Calculated properties

Compound	Symmetry	Case	Method	Remark	Result
GeH4 adsorbed on amorphous Si3N4 with 4.3 NH2 and 4.3 NH per nm²	-	coverage 0.86 per nm², intact	ωB97M-V//r2SCAN+rVV10	not checked against measurements; one small patch, and a learned potential made the glass; the surface is metastable, as it has a lower form	adsorption energy E_ads (negative = exothermic) -0.39 eV
BuOH adsorbed on α-cristobalite SiO2(101) with 4.9 single silanols per nm²	-	associative (non-dissociative) adsorption at 0.61 nm⁻²	ωB97M-V//r2SCAN+rVV10	the same calculation in r2SCAN+rVV10 missed its lab check	adsorption energy E_ads (negative = exothermic) -0.95 eV
gas-phase reaction Be(NH2)2 → Be(NH2) + NH2	-	-	a collision-limit estimate on r2SCAN-D4//PBE0-D3(BJ)	not checked against measurements	log10(k∞,max/s⁻¹) at 200 °C -32.5; log10(k∞,max/s⁻¹) at 300 °C -23.7; log10(k∞,max/s⁻¹) at 400 °C -17.5
the reaction Zn(Me-amd)(C2H5)* → Zn(Me-amd)* + C2H5* on Ru(0001)	-	Me-amd: N,N'-dimethylacetamidinate	harmonic transition-state theory on optB88-vdW//rev-vdW-DF2	the same calculation in rev-vdW-DF2 missed its lab check on barriers; no saddle, as the path falls straight to the products; a reactant or product has no intact minimum	log10 of the reverse reaction rate per site in s⁻¹ at unit coverages and 300 °C 7.6
amorphous Ga-Zn oxide (Ga:Zn = 1:2)	-	O atom (bonded to 1 Ga and 3 Zn; 2.78 Å from the defect) at interstitial H (charge -1; as a hydroxyl; nearest metals Zn at 2.4 Å, Ga at 2.4 Å, Zn at 2.4 Å, Zn at 2.7 Å and Zn at 2.7 Å)	DFT (r2SCAN)	not checked against measurements; a learned potential made the glass; metals trap two of the electrons, and in HSE06 such forms are almost never as stable as charge +1; without the cell's charged background, about 0.2 eV higher per unit of positive charge; with the core hole its sign may differ	ΔEB(O 1s, initial state) with respect to the pristine-film O average -0.29 eV; initial-state O 1s core-level shift (CLS) from the same atom's binding energy in the pristine structure -0.23 eV
RhAl	Pm-3m	substrate-free layer, 1.05 nm thick, parallel to the (110) plane, 5-atomic-layer slab, ordered H adsorption on the top side at a coverage of 8 × 10¹⁴ atoms/cm²	DFT (r2SCAN)	-	z(H) − z(highest film atom) 0.99 Å; closest contact distance from adsorbed hydrogen to any rhodium atom 1.85 Å; closest contact distance from adsorbed hydrogen to any aluminum atom 2.01 Å
Pb	Fm-3m	(9 -1 1) free surface, vicinal to (100), no surface reconstruction	DFT (PBEsol)	not checked against measurements	surface energy γ 0.45 J/m^2
amorphous HfO2 with 6.7×10¹⁴ OH/cm²	-	tetrakis(ethylmethylamido)hafnium adsorbed on a full inhibitor layer of butanethiol (bound by BuSH + OH* → C4H9S* + H2O; 3.3 per nm²), in-plane cell area 1.19 nm², pressure of the gas 10 Pa	transition-state theory on rev-vdW-DF2//r2SCAN+rVV10	not checked against measurements; one patch of a glass that a learned potential made; with estimated vibrations	log10 θ_mol,eq (fractional, non-reactive) at 250 °C -10.0